First-principles data

- zinc-blende AlP (F-43m, #216), Ta at the Al position (TaAl), charge +2, no free-carrier scattering, 1e20 defects/cm³: PBEsol (partly with r2SCAN force constants) + T-matrix and Boltzmann transport (remark: the same calculation in r2SCAN missed its lab check on dopants that give free carriers; the defect's scattering is probably a little low; from a small supercell, whose images affect the defect strongly) 300 K lattice thermal conductivity with phonon MFPs boundary-limited to 20 nm 8.07 W/(m·K), 300 K lattice thermal conductivity with phonon MFPs boundary-limited to 100 nm 13.6 W/(m·K), 300 K lattice thermal conductivity with phonon MFPs boundary-limited to 1000 nm 18.9 W/(m·K)
- wurtzite ZnO (P63mc), Co on Zn's site, neutral, 3 unpaired electrons, averaged over directions: HSE06 (partly with r2SCAN force constants) + T-matrix and Boltzmann transport (remark: the same calculation in r2SCAN missed its lab check; leaves out scattering by the defect's spin or reorientation; the change in the bonds probably reaches beyond the atoms calculated) lattice heat conductivity for 1 × 10¹⁷ defects per cubic centimetre at 300 K 54.2 W/(m·K), k_L (300 K, defect conc. 1e18 cm⁻³) 54.1 W/(m·K), lattice thermal conductivity κ_l (300 K, 1e19 defects/cm³) 54.1 W/(m·K), phononic thermal conductivity at 300 K with 1 × 10²⁰ defects per cubic centimeter 53.8 W/(m·K), lattice thermal conductivity (LTC) with 1 × 10^21 defects/cm^3 at T = 300 K 51.2 W/(m·K)
- 4H-SiC (P6₃mc, #186), H at the C position (HC), 4H polytype, quasi-cubic (k) C site, charge -1, H relaxed off the site, no free-carrier scattering, averaged over directions: HSE06 (partly with r2SCAN force constants) + T-matrix and Boltzmann transport (remark: the same calculation in r2SCAN missed its lab check on dopants that give free carriers; the defect's scattering is probably a little low; rough, as it's largely extrapolated to long waves; from a small supercell, whose images affect the defect strongly; rough, as an atom is too loosely held to be harmonic) lattice thermal conductivity (LTC) with 1 × 10^21 defects/cm^3 at T = 300 K 24.1 W/(m·K)
- AlN, As at the Al position (AsAl), charge -1, 1 unpaired electron, no free-carrier scattering, 1e20 defects/cm³, averaged over directions: r2SCAN + T-matrix and Boltzmann transport (remark: this method missed its lab check on dopants that give free carriers; leaves out scattering by the defect's spin or reorientation) lattice thermal conductivity at 300 K with defect scattering from the mass difference only 184 W/(m·K)
- InAs, Pb at the In position (PbIn), charge +1, no free-carrier scattering, 1e20 defects/cm³: PBEsol (partly with r2SCAN force constants) + T-matrix and Boltzmann transport (remark: the same calculation in r2SCAN missed its lab check on dopants that give free carriers; the defect's scattering is probably a little low; the host's gap nearly or wholly closes in this functional) lattice thermal conductivity at 300 K with defect scattering from force-constant changes only 19.3 W/(m·K)
- ZnTe, H in an interstitial position (Hᵢ), charge -1, no free-carrier scattering, 1e20 defects/cm³: HSE06 (partly with r2SCAN force constants) + T-matrix and Boltzmann transport (remark: the same calculation in r2SCAN missed its lab check on dopants that give free carriers; the defect's scattering is probably a little low; rough, as an atom is too loosely held to be harmonic) 300 K lattice thermal conductivity with phonon MFPs boundary-limited to 20 nm 2.18 W/(m·K), 300 K lattice thermal conductivity with phonon MFPs boundary-limited to 100 nm 3.72 W/(m·K), 300 K lattice thermal conductivity with phonon MFPs boundary-limited to 1000 nm 5.42 W/(m·K)
- rhombohedral ZnInGaO₄ (R3m, #160), Y at the Ga position (YGa), ordered model, neutral, 1e20 defects/cm³: HSE06 (partly with r2SCAN force constants) + T-matrix and Boltzmann transport (remark: the same calculation in r2SCAN missed its lab check; the real, disordered material conducts heat much less well) lattice thermal conductivity along the c axis at 300 K 16.8 W/(m·K)
- alpha-Ga₂O₃ (R-3c, #167), S at the O position (SO), neutral, 1e20 defects/cm³, averaged over directions: r2SCAN + T-matrix and Boltzmann transport (remark: this method missed its lab check) 300 K lattice thermal conductivity with phonon MFPs boundary-limited to 20 nm 5.44 W/(m·K), 300 K lattice thermal conductivity with phonon MFPs boundary-limited to 100 nm 8.26 W/(m·K), 300 K lattice thermal conductivity with phonon MFPs boundary-limited to 1000 nm 12.2 W/(m·K)
- bixbyite In2O3 (Ia-3), Ir on In's site, S6-symmetric In site, charge +1, 1 unpaired electron, no free-carrier scattering, 1e20 defects/cm³: HSE06 (partly with r2SCAN force constants) + T-matrix and Boltzmann transport (remark: the same calculation in r2SCAN missed its lab check on dopants that give free carriers; leaves out scattering by the defect's spin or reorientation) lattice thermal conductivity at 300 K with defect scattering from the mass difference only 11.9 W/(m·K)
- α-Al2O3, Bi on Al's site, charge +2, no free-carrier scattering, 1e20 defects/cm³, averaged over directions: r2SCAN + T-matrix and Boltzmann transport (remark: this method missed its lab check on dopants that give free carriers; the defect's scattering is probably a little low; may not be converged in the phonon mesh) lattice thermal conductivity at 300 K with defect scattering from force-constant changes only 33.5 W/(m·K)